First-principles data

formula; space group; experiment; functional; remark; formation energy per atom [eV per atom]
Bi2O2Te; I4/mmm, tetragonal; -; r²SCAN+D3(BJ); -; -1.00
Mg2CdZnTe3Se; Pmm2, orthorhombic; -; r²SCAN; -; -0.86
Li2MgSnS4; P2/m, monoclinic; -; HSE06; -; -1.12
Hf3Se5Te; P3m1; -; r²SCAN+D3(BJ); -; -1.45
Mg2YSnN; P4/mmm, tetragonal; -; HSE06; doubtful: it includes the strain energy of another functional's geometry; -0.84
YTi2Ga4; I4/mmm, tetragonal; -; SCAN; doubtful: it includes the strain energy of another functional's geometry; -0.66
Ta4CN; C2/m; -; SevenNet-0 (machine-learned potential); -; -0.75
HfZr3C4; I4/mmm, tetragonal; -; r²SCAN; -; -1.08
AgCuSn; P-6m2; -; SevenNet-0 (machine-learned potential); -; 0.10
B2Al2N3As; Pmm2, orthorhombic; -; SevenNet-l3i5 (machine-learned potential); doubtful: it relaxed to a cell whose proportions differ from the given one's by over 8%; -0.60
Mg2Ge2P3Bi; C2, monoclinic; -; r²SCAN; -; -0.25
Ca2Ta2O7; P-1; -; r²SCAN; -; -3.23
Rb2KNbO4; I-42m, tetragonal; -; r²SCAN; -; -2.32
Cd3PbS3Te; P3m1, trigonal; -; PBEsol; -; -0.45
PbSiC; Imm2, orthorhombic; -; rMS-RPBEl; -; 0.97
BaIr2Ru; R3m, rhombohedral; -; WC; doubtful: it includes the strain energy of another functional's geometry; 0.18
half-Heusler HfCoBi; F-43m, cubic; -; PET-OMat-S (machine-learned potential); -; -0.34
In5P2As2Sb; R3m, rhombohedral; -; optB88-vdW; doubtful: it includes the strain energy of another functional's geometry; -0.17
LaSc2Zn; P4mm; -; PBEsol; -; -0.10
Mg2AuAg; Fm-3m; -; HSE06; doubtful: it includes the strain energy of another functional's geometry; -0.44
NaSnH; P21/m, monoclinic; -; HSE06; -; -0.11
Ti3WO8; Immm, orthorhombic; -; MS-B86bl; doubtful: it includes the strain energy of another functional's geometry; -2.59
LaBrI2; P21/m, monoclinic; -; HSE06; doubtful: it includes the strain energy of another functional's geometry; -1.99
Rb2SrSnS4; I-42m, tetragonal; -; r²SCAN+D3(BJ); -; -1.49
Ta2Nb2AsBi3; Pmm2, orthorhombic; -; PET-OMat-S (machine-learned potential); -; 0.27
YNiRh; P-6m2; -; LDA; -; -0.53
HfMo2SiC4; P3m1, trigonal; -; SevenNet-l3i5 (machine-learned potential); doubtful: it relaxed to a cell whose proportions differ from the given one's by over 8%; 0.12
BaCaAg2Zn2; P-3m1, trigonal; -; HSE06; -; -0.25
NaGaAsH; P3m1, trigonal; -; PET-OMAD-S (machine-learned potential); -; -0.33
BaTiO3; P21/m, monoclinic; BaTiO3 (tetragonal, P4mm): formation enthalpy -1641 kJ/mol; PBEsol; -; -3.15
phi-AgIn2; I4/mcm, tetragonal; -; r²SCAN+rVV10; -; -0.04
Mn4Rh4Bi3Sb; P-43m, cubic; -; HSE06; -; -0.40